{"compound": "CaF2", "space_group": "No. 58", "method": "PET-OMAD-S (machine-learned potential)", "energy relative to the fluorite structure [meV/atom]": 62.12}
{"compound": "cubic BaF2", "space_group": "Fm-3m", "system": "started as C2/m", "method": "LAK", "remark": "doubtful: it includes the strain energy of another functional's geometry", "energy relative to the fluorite structure [meV/atom]": 0.02}